Simulation summary

- amorphous In-Ga-Zn-O (In:Ga:Zn = 2:1:1), O atom (bonded to 2 In and 1 Ga; 3.26 Å from the defect) at an O vacancy (charge +2; the missing O was bonded to 2 In and 1 Zn; nearest metals In at 2.2 Å, Zn at 2.4 Å, In at 2.4 Å, In at 3.1 Å and Zn at 3.2 Å): HSE06 on r2SCAN geometries (remark: such values missed their lab check; a learned potential made the glass) NQCC C_Q for ¹⁷O 5.77 MHz
- non-crystalline InGaZnO4 formed by cooling at 3 kelvin per picosecond, O atom (bonded to 2 Ga and 2 Zn at 1.89 to 2.30 Å), quenched structure 5, no defects: r2SCAN with semicore states (remark: such values missed their lab check; a learned potential made the glass) NQCC C_Q for ¹⁷O 3.42 MHz
- amorphous In-Ga-Zn-O (In:Ga:Zn = 5:1:3), O atom (bonded to 2 In, 1 Ga and 1 Zn; 2.82 Å from the defect) at an O vacancy holding two H (charge +2; as one H on metal and a hydroxyl; the missing O was bonded to 2 In and 1 Zn; nearest metals In at 2.0 Å, In at 2.1 Å, Zn at 2.3 Å, In at 3.2 Å and Zn at 3.3 Å): HSE06 on r2SCAN geometries (remark: such values missed their lab check; a learned potential made the glass) NQCC C_Q for ¹⁷O 3.05 MHz
- amorphous In-Ga-Zn-O (In:Ga:Zn = 3:1:2), O atom (bonded to 3 In and 1 Ga; 2.44 Å from the defect) at interstitial H (charge -1; as H on metal; nearest metals Ga at 1.7 Å, In at 1.9 Å, Zn at 2.2 Å, Ga at 3.0 Å and In at 3.4 Å): HSE06 on r2SCAN geometries (remark: such values missed their lab check; a learned potential made the glass; the structure isn't a minimum in HSE06; usually not the lowest form at this charge) NQCC C_Q for ¹⁷O -1.81 MHz
- amorphous In-Ga-Zn-O (In:Ga:Zn = 2:1:2), O atom (bonded to 4 In; 3.62 Å from the defect) at interstitial H (charge -1; as H on metal; nearest metals Zn at 1.8 Å, In at 1.8 Å, Zn at 3.0 Å, Ga at 3.0 Å and In at 3.0 Å): HSE06 on r2SCAN geometries (remark: such values missed their lab check; a learned potential made the glass; usually not the lowest form at this charge; includes a lasting rearrangement of the glass) NQCC C_Q for ¹⁷O -3.27 MHz
- amorphous In-Ga-Zn oxide (In:Ga:Zn = 10:1:1), O atom (bonded to 4 In; 3.90 Å from the defect) at interstitial H (charge +1; as a hydroxyl; nearest metals Ga at 2.4 Å, In at 2.6 Å, In at 2.9 Å, In at 3.1 Å and In at 3.3 Å): LAK on r2SCAN geometries (remark: such values missed their lab check; a learned potential made the glass; includes a lasting rearrangement of the glass) NQCC C_Q for ¹⁷O 1.87 MHz
- amorphous-phase Ga2O3, O atom (bonded to 3 Ga; 3.90 Å from the defect) at interstitial H (charge -1; as H on metal; nearest metals Ga at 1.5 Å, Ga at 1.9 Å, Ga at 2.9 Å, Ga at 3.2 Å and Ga at 3.3 Å): LAK on r2SCAN geometries (remark: such values missed their lab check; a learned potential made the glass; usually not the lowest form at this charge) NQCC C_Q for ¹⁷O 4.20 MHz
- amorphous In-Ga-Zn oxide (In:Ga:Zn = 4:1:1), O atom (bonded to 2 In and 2 Zn at 2.04 to 2.28 Å), defect-free, quenched sample 1: r2SCAN (remark: such values missed their lab check; a learned potential made the glass) NQCC C_Q for ¹⁷O 1.76 MHz, asymmetry parameter η of the electric field gradient tensor 0.60